crystal & case & method & remark & result \\
\hline
reduced-density amorphous InGaZnO4 (ρ = 5.24 g cm⁻³) & Ga atom (bonded to 4 O; 3.80 Å from the defect) at interstitial H (charge -1; as a hydroxyl; nearest metals Ga at 2.5 Å, In at 2.6 Å, In at 2.8 Å, In at 2.8 Å and In at 3.1 Å) & DFT (r2SCAN) & not checked against measurements; a learned potential made the glass; metals trap two of the electrons, and in HSE06 such forms are almost never as stable as charge +1; without the cell's charged background, about 0.2 eV higher per unit of positive charge; with the core hole its sign may differ & initial-state contribution to the Ga 1s binding energy shift from the average over Ga atoms in the defect-free film 0.17 eV; initial-state gallium 1s core-electron binding energy minus that of the same atom without the defect 0.07 eV \\
adsorbate-free Cu(111) & Fe atom (in C4FeO4; bonded to 4 C, and to 3 Cu of the surface) of reacted Fe(CO)5 (split into C4FeO4 (on Cu) and CO (on Cu)), coverage 1.14 per nm² & r2SCAN ΔSCF on r2SCAN+rVV10 geometries & not checked against measurements; other products may be lower; less sure for a transition metal in a compound & iron 2p3/2 core-electron binding energy shift (ΔCEBE) from Fe bonded to 5 C in gaseous Fe(CO)5, after addition of the work function of the surface without adsorbate -3.40 eV; Fe 2p3/2 BE shift due to initial-state effects, relative to Fe with bonds to 5 C in Fe(CO)5 vapor, with the adsorbate-free surface's WF added -0.61 eV; relaxation contribution to the Fe 2p3/2 chemical shift relative to Fe bonded to 5 C in the free Fe(CO)5 molecule, after addition of the adsorbate-free substrate's work function -2.79 eV \\
atomically smooth, adsorbate-free Si-terminated MoSi2(001) in the C11b structure & cut with its top layer 1.33 Å above the next (Si) layer, primitive surface cell & DFT (r2SCAN) & - & outermost interlayer spacing change (+ expansion, − contraction) -2.1 % \\
amorphous SiO2 surface with 4.1 OH nm⁻² & etch step (*O)3Si(OH) + HF(g) → (*O)2SiF(OH) + *OH (HF breaking the Si-O back bond), at a site where one Si atom starts bonded to O at 1.60, O at 1.63, O at 1.64, O at 1.64 Å, 1.45 nm² cell & r2SCAN+rVV10 & one patch of a glass that a learned potential made; one site of one small amorphous model; the surface is metastable, as it has a lower form & new silicon–fluorine bond length in the product 1.58 Å; new oxygen–hydrogen bond length in the product 0.96 Å \\
aqueous cleavage of the Si-O bond of Si(CH(CH3)2)(OH)2-OSiH3 (a cluster model of a low-k film or a silane's monolayer) by HF2⁻ & 3 further explicit waters, etchant at 1 mol/L, associative path & B3LYP-D4/C-PCM & this method missed its lab check & free energy rise between the two structures that determine the ωB97M-V barrier (25 °C) 73.8 kJ mol⁻¹ \\
HF adsorbed on Mo(110) precovered with 11.6 C per nm² & 1.12 nm² cell & optB88-vdW//rev-vdW-DF2 & the same calculation in rev-vdW-DF2 missed its lab check on clean surfaces; the surface itself rearranges; the layer rearranges into a lower form than its reference; an adsorbed state may be short-lived; the search may have missed a lower arrangement of the layer; may include a further rebuilding of the surface & adsorption energy (negative values indicate binding) -0.55 eV; ΔE_ads relative to the clean surface (positive = weaker adsorption) -0.23 eV \\
NH2/NH-terminated β-Si3N4(0001) (6.0 NH2 nm⁻², 6.0 NH nm⁻²) & band of the C-H stretch of CH bonded to two C and Hf (8 modes per cell) at the reacting site after the step N-H* + Hf(MeCp)2Me(OMe) → N-Hf(MeCp)2(OMe)* + CH4, 1.5 nm² cell & DFT (PBEsol) & not checked against measurements; the product may have lower forms; rough, from few k-points & I_IR per cell (in-plane, x + y) 77 km/mol \\
gas-phase dissociative ionization e⁻ + GaHMe2 → GaHMe + CH3⁺ + 2 e⁻ & - & B2GP-PLYP-D3(BJ)//ωB97X-D3(BJ) & not checked against measurements & thermochemical onset at 0 K 12.96 eV \\
In-Ga-Zn oxide (amorphous, 1:3:6 metal atomic ratio) & O atom (bonded to 4 Zn; 3.40 Å from the defect) at interstitial H (charge -1; as H on metal; nearest metals Zn at 1.7 Å, In at 1.8 Å, In at 2.7 Å, Zn at 3.3 Å and In at 3.4 Å) & DFT (r2SCAN) & not checked against measurements; a learned potential made the glass; usually not the lowest form at this charge; without the cell's charged background, about 0.2 eV higher per unit of positive charge; with the core hole its sign may differ & initial-state contribution to the O 1s binding energy shift from the average over O atoms in the defect-free film 0.30 eV; initial-state oxygen 1s core-electron binding energy minus that of the same atom without the defect 0.26 eV \\
aqueous-phase reaction between CH3C(O)OOH and SiH(SiH3)(OSiH3)2 forming CH3COOH and Si(OH)(SiH3)(OSiH3)2 & undissociated molecules at 1 mol/L in pure water, no explicit solvent & LC-ωPBE-D3(BJ)/SMD//B3LYP-D4 & checked against only a few measurements & ΔG of reaction (25 °C) -453.3 kJ mol⁻¹ \\
SiH3(NMe2) adsorbed on Si(111), with one H on each top Si atom & coverage 0.87 per nm², intact & HSE06-D3//r2SCAN+rVV10 & not checked against measurements & E_ads (negative for stable adsorption) -0.41 eV \\
the gas-phase ion-pair formation e⁻ + Rh(OH)3 → Rh(OH)2⁺ + OH⁻ + e⁻ & - & ωB97M-V//ωB97X-D3(BJ) & not checked against measurements; a ground state's spin is unsure & thermochemical onset at 0 K 9.99 eV \\